{"formula": "Na5PS4Cl2", "sg": "Amm2", "xc": "r2SCAN", "electron mass parallel to the b-axis [mₑ]": 0.92, "electron effective mass along a [mₑ]": 1.3, "me* along c [mₑ]": 5.1}
{"formula": "monoclinic ordered NaTa0.5Nb0.5N2", "sg": "P2/m", "xc": "r2SCAN", "electron mass parallel to the b-axis [mₑ]": 0.47, "effective mass of electrons at an angle of 3° to the normal of the (100) plane [mₑ]": 0.71, "effective electron mass at 3° to the c direction [mₑ]": 1.4}
{"formula": "orthorhombic RbVO9S2", "sg": "P2_12_12_1", "xc": "r2SCAN", "electron effective mass along a [mₑ]": 0.89}
{"formula": "triclinic C10H11NO3S", "sg": "P-1", "xc": "r²SCAN+rVV10", "me* at 18° from a [mₑ]": 2.6, "electron m* at 9° relative to [01−1] [mₑ]": 4.0, "electron m* at 13° relative to [111] [mₑ]": 6.2}
{"formula": "Sb2TeS2", "sg": "R-3m", "xc": "r²SCAN+rVV10", "electron eff. mass (ab plane) [mₑ]": 0.14, "me* along c [mₑ]": 0.54}
{"formula": "C12H6N4", "sg": "P-1", "xc": "r²SCAN+rVV10", "electron m* at 17° relative to [10−1] [mₑ]": 2.5, "electron m* at 22° relative to [1−10] [mₑ]": 4.0, "electron m* at 33° relative to [111] [mₑ]": 5.6}
{"formula": "triclinic C12H17BrO2", "sg": "P-1", "xc": "r²SCAN+rVV10", "electron m* at 20° relative to [1−1−1] [mₑ]": 9.4, "electron m* at 12° relative to [1−11] [mₑ]": 20}
{"formula": "monoclinic PaSc2Li2Se6", "sg": "C2/m", "xc": "r2SCAN", "electron m* at 7° relative to [10−1] [mₑ]": 0.72, "electron mass parallel to the b-axis [mₑ]": 0.94, "electron m* at 7° relative to [101] [mₑ]": 1.1}
{"formula": "triclinic C18H20N8O2Pt", "sg": "P-1", "xc": "r²SCAN+rVV10", "me* at 7° from a [mₑ]": 2.6, "effective electron mass at 17° to the c direction [mₑ]": 7.8}
{"formula": "triclinic C13H14ClN3O3", "sg": "P-1", "xc": "r²SCAN+rVV10", "electron m* at 25° relative to [1−1−1] [mₑ]": 13, "electron m* at 5° relative to [01−1] [mₑ]": 38}
{"formula": "orthorhombic LaAsS", "sg": "Pnma", "xc": "r2SCAN", "electron effective mass along a [mₑ]": 0.11, "electron mass parallel to the b-axis [mₑ]": 0.61, "me* along c [mₑ]": 5.3}
{"formula": "triclinic C12H28N2O4Pd", "sg": "P-1", "xc": "r²SCAN+rVV10", "electron effective mass me* (2° off the b-axis) [mₑ]": 8.1}
{"formula": "CsLuFeS3", "sg": "Cmcm", "xc": "r²SCAN+rVV10", "electron effective mass along a [mₑ]": 1.4, "me* along c [mₑ]": 4.7, "electron mass parallel to the b-axis [mₑ]": 18}
{"formula": "monoclinic ZrK2Ge2O6", "sg": "C2/m", "xc": "r2SCAN", "electron m* at 12° relative to [101] [mₑ]": 0.41, "electron mass parallel to the b-axis [mₑ]": 0.80, "electron m* at 12° relative to [10−1] [mₑ]": 1.1}
{"formula": "monoclinic NaScS2O8", "sg": "C2/m", "xc": "r2SCAN", "electron mass parallel to the b-axis [mₑ]": 1.5, "electron effective mass along a [mₑ]": 3.6}
{"formula": "rhombohedral ZrAg3Y3Se8", "sg": "R-3m", "xc": "r²SCAN+rVV10", "electron eff. mass (ab plane) [mₑ]": 0.97, "me* along c [mₑ]": 1.4}
{"formula": "InB3O6", "sg": "Ibam", "xc": "r2SCAN", "me* along c [mₑ]": 0.38, "electron mass parallel to the b-axis [mₑ]": 0.66, "electron effective mass along a [mₑ]": 1.1}
{"formula": "GdYF6", "sg": "P-6", "xc": "r2SCAN", "me* along c [mₑ]": 21}
{"formula": "monoclinic SnPdCa2O6", "sg": "P2_1/c", "xc": "r2SCAN", "electron mass parallel to the b-axis [mₑ]": 1.6, "electron m* at 26° relative to [101] [mₑ]": 2.0, "electron m* at 9° relative to [10−1] [mₑ]": 2.4}
{"formula": "orthorhombic RhF3", "sg": "Pnma", "xc": "r2SCAN", "electron mass parallel to the b-axis [mₑ]": 1.9, "me* along c [mₑ]": 3.5, "electron effective mass along a [mₑ]": 5.6}
{"formula": "monoclinic Zr2AgTeO8", "sg": "C2/m", "xc": "r2SCAN", "effective mass of electrons at an angle of 19° to the normal of the ab plane [mₑ]": 1.9, "electron mass parallel to the b-axis [mₑ]": 2.6, "me* at 19° from a [mₑ]": 7.8}
{"formula": "orthorhombic Mn3Sr4O10", "sg": "Cmce", "xc": "r²SCAN+U", "me* along c [mₑ]": 9.0, "electron effective mass along a [mₑ]": 9.7}
{"formula": "monoclinic Np2CeK2S6", "sg": "C2/m", "xc": "r²SCAN+rVV10", "electron effective mass along a [mₑ]": 1.1, "electron mass parallel to the b-axis [mₑ]": 1.2}
{"formula": "monoclinic UKRb2Br6", "sg": "C2/m", "xc": "r²SCAN+U", "me* at 10° from a [mₑ]": 0.54, "electron mass transverse to that direction [mₑ]": 0.76}
{"formula": "SrBi2O4", "sg": "C2/m", "xc": "r²SCAN+rVV10", "electron mass parallel to the b-axis [mₑ]": 0.26, "effective electron mass at 2° to the c direction [mₑ]": 0.48, "effective mass of electrons at an angle of 2° to the normal of the (100) plane [mₑ]": 4.7}
{"formula": "Li3Tb2SbS6", "sg": "C2/m", "xc": "r2SCAN", "effective mass of electrons at an angle of 2° to the normal of the ab plane [mₑ]": 0.55, "me* at 2° from a [mₑ]": 0.66, "electron mass parallel to the b-axis [mₑ]": 0.70}
{"formula": "trigonal RbCs2Sb2Br9", "sg": "P-3m1", "xc": "r²SCAN+rVV10", "electron eff. mass (ab plane) [mₑ]": 0.40, "me* along c [mₑ]": 0.45}
{"formula": "monoclinic Y2O6S", "sg": "C2/c", "xc": "r2SCAN", "electron mass parallel to the b-axis [mₑ]": 0.77, "effective electron mass at 3° to the c direction [mₑ]": 0.97, "effective mass of electrons at an angle of 3° to the normal of the (100) plane [mₑ]": 3.3}
{"formula": "orthorhombic V2SrO6", "sg": "Pnma", "xc": "r2SCAN", "electron mass parallel to the b-axis [mₑ]": 3.8, "electron effective mass along a [mₑ]": 36}
{"formula": "CsAmMo2O8", "sg": "Pccm", "xc": "r2SCAN", "electron effective mass along a [mₑ]": 3.4, "me* along c [mₑ]": 20}
{"formula": "monoclinic ordered K1.5Na0.5AuAs", "sg": "Pm", "xc": "r²SCAN+rVV10", "electron mass parallel to the b-axis [mₑ]": 0.13, "electron m* at 16° relative to [10−1] [mₑ]": 0.67, "electron m* at 18° relative to [101] [mₑ]": 0.86}
{"formula": "rhombohedral Ba3TeO6", "sg": "R-3", "xc": "r2SCAN", "electron eff. mass (ab plane) [mₑ]": 0.54, "me* along c [mₑ]": 1.0}